At the r²SCAN level, an O atom (bonded to 3 In; to 4 In without the defect; 3.20 Å from the defect) at an O vacancy with one H 2.3 Å away (charge -1; as H on metal; the missing O was bonded to 1 In and 2 Zn; the metals nearest to the vacant site are Zn at 1.5 Å, Zn at 1.6 Å, In at 1.8 Å, In at 3.0 Å and In at 3.7 Å) in amorphous indium-zinc oxide (5:1 In:Zn) (remark: not checked against measurements; a learned potential made the glass; it may ionize in a larger cell; metals trap two of the electrons, and in HSE06 such forms are almost never as stable as charge +1; without the cell's charged background, about 0.2 eV higher per unit of positive charge; with the core hole its sign may differ) shows an initial-state O 1s core-level binding energy shift relative to the O average in the defect-free film of -0.42 eV and an O 1s BE shift (initial state only, same atom, defective minus pristine) of -0.28 eV.
According to r2SCAN+rVV10, the band of the Si-O stretch of OH bonded to Si (mixed with the bend of OH bonded to Si; motion of the slab's own bonds; the lower in wavenumber of 2 such; 2 modes per cell) at the reacting site before the step O-SiMe3* + SiH2Cl2 → O-SiH2Cl* + SiMe3Cl (earlier: SiMe3(NMe2) binds at O-H and loses NMe2 as HNMe2) on α-cristobalite SiO2(101) slab bearing 4.9 single silanols (≡Si-OH) per square nanometer of surface (cell area 1.6 nm²) (remark: such values missed their lab check in r2SCAN+rVV10) has an intensity-weighted band center in the harmonic approximation of 902 cm⁻¹ and a vibrational wavenumber in the harmonic approximation with hydrogen exchanged for deuterium of 852 cm⁻¹.
According to HSE, the Mg–S complex (Mg_Hf–S_O) in monoclinic HfO2 (P21/c) (charge +1, spin 1/2, on the O site with 3 Hf at a mean 2.08 Å, about C1 symmetry, nucleus: O with 3 Hf at 2.07 to 2.13 Å and 1 S at 2.36 Å, 2.36 Å from the atom with the most spin) (remark: this charge is never the stable one) has a ¹⁷O principal hyperfine coupling constant (smallest in magnitude) of -5.65 MHz, an intermediate-magnitude principal value of the ¹⁷O hyperfine tensor of -6.49 MHz, a largest-magnitude principal value of the ¹⁷O hyperfine tensor of -36.0 MHz and a core correction A1c to the ¹⁷O Fermi-contact hyperfine coupling of 7.67 MHz.
According to DD-RSH-CAM, Cu substituting for Al in ordered Ga0.875Al0.125As (F-43m) (alloy with an ordered atomic arrangement) (remark: spin-orbit coupling matters here, and is left out; less sure for a partly filled d or f shell; this method missed its lab check) has an E(-2/-1) - E_VBM of 0.95 eV and an E_CBM - E(-2/-1) of 0.76 eV.